Calculated properties

NbVO5 [Pnma], neutral vacancy on the niobium sublattice, Nb-rich | DFT-r2SCAN | formation energy: 14.65 eV
CrB-type NbB, (010) surface, top layer Nb, then B | DFT-r2SCAN | workfunction: 3.92 eV [measured: NbB (Cmcm): work function = 3.61 eV (298 K)]
Ba6Pt2As [C2/m] | r²SCAN+rVV10 | volume: 46.8 Å³ per atom
alpha-WC, dilute Cr solute | DFT-r2SCAN (remark: it replaces W; with a chemical potential of -0.35 eV for the replaced atom) | solution energy relative to the elemental solute: 0.67 eV